Computed values

With GGA-PBE, we obtain for gallium sesquioxide [P-3m1, #164] a shear modulus (Hill average) of 14.39 GPa, a Young's modulus (Hill average) of 39.51 GPa, an elastic constant C11 of 226.8 GPa, an elastic constant C12 of 187.7 GPa and an elastic constant C13 of 7.16 GPa. In the lab, Ga2O3 (β, C2/m) shows a shear modulus of 88 GPa (Voigt average from measured single-crystal stiffnesses) and a Young's modulus of 261 GPa (single crystal, thin suspended crystal, nanomechanical resonator).
With r2SCAN+rVV10, we obtain for hexavanadium tridecaoxide [C2/m, #12] a density of states within about 0.4 eV of the Fermi level of 0.227 states/eV per atom, a spin polarisation near the Fermi level of 97.48 % and a largest spin moment on one atom of 0.775 μB.
With GGA-PBEsol, we obtain for BiInGa2O6 [R3] (+1.2% shear strain between [1-100] and [0001]) a calculated smallest direct gap of 2.318 eV.
With r²SCAN, we obtain for fcc Fe [Fm-3m] (remark: not the ground state) a net magnetic moment of 2.85 μB per atom. In experiments on Fe (fcc, Fm-3m), the saturation moment per atom is 2.5 μB (film, metastable fcc, epitaxial, high-spin, lattice constant 3.65 A).
With GGA-PBEsol, we obtain for GaAlO3 [R3c] a formation energy of -2.52 eV per atom.
With SevenNet-0 (machine-learned potential), we obtain for alpha-cobaltous sulfate (ε<sub>biax</sub> = -2.4% in the (100) plane) an energy relative to the unstrained cell of 3.293 meV/atom and a mean in-plane stress, positive in tension of -1.992 GPa.
Calculations on ZrSi<sub>2</sub>C<sub>3</sub> [P3m1, #156] with r²SCAN yield a mean electron effective mass of 0.47 electron masses.
With r²SCAN, we obtain for delafossite CuGaO2 [R-3m] (remark: doubtful) a hole mass (harmonic mean over directions) of 1.911 m_e.
With PET-OMAD-S (machine-learned potential), we obtain for ordered HgSe<sub>0.4</sub>Te<sub>0.6</sub> [I-4m2, #119] an elastic constant C44 of 18.24 GPa, a Poisson's ratio (Hill average) of 0.373, a longitudinal speed of sound in a polycrystal of 2.754 km/s, a transverse speed of sound in a polycrystal of 1.240 km/s and an elastic Debye temperature of 130.7 K.
With r2SCAN+rVV10, we obtain for Pb2ScTaO6 [Pmm2] (remark: doubtful: it includes the strain energy of another functional's geometry) a formation energy of -2.66 eV per atom.
With GGA-PBEsol, we obtain for Ga<sub>2</sub>InAsSb<sub>2</sub> [I-4m2, #119] a lattice constant a of 5.506 Å, a lattice constant c of 9.052 Å, a density of 6.930 g/cm³, a mean distance to the nearest neighbour of 2.852 Å, a shortest distance from Sb to its first shell of neighbours of 2.851 Å and a longest distance from Sb to its first shell of neighbours of 3.044 Å.
Calculations on Co<sub>3</sub>NiGeSi<sub>3</sub> [R3, #146] with GGA-PBE (remark: doubtful: it includes the strain energy of another functional's geometry) yield a formation energy of -0.42 eV per atom.
With HSE06@PBE, we obtain for YF3 [P-3m1] (at 12 GPa) a calculated smallest direct gap of 10.22 eV.
Calculations on Y<sub>2</sub>MnCoO<sub>6</sub> [P-6m2, #187] (+2% biaxial strain in (11-20), no Poisson relaxation) with r²SCAN (remark: not the ground state) yield a density of states within about 0.2 eV of the Fermi level of 0.301 states/eV per atom, a spin polarisation near the Fermi level of -76.46 % and a largest spin moment on one atom of 3.204 μB.
Calculations on titanium(IV) oxide(B) (+3% biaxial strain in (001), no Poisson relaxation) with GFN1-xTB (tight binding) yield a calculated band gap of 2.04 eV. In the lab, TiO2 (TiO2 (B), C2/m) shows a band gap of 3.0 eV (n-type).
With LAK, we obtain for SnGe [F222] a density of states within about 0.2 eV of the Fermi level of 0.398 states/eV per atom.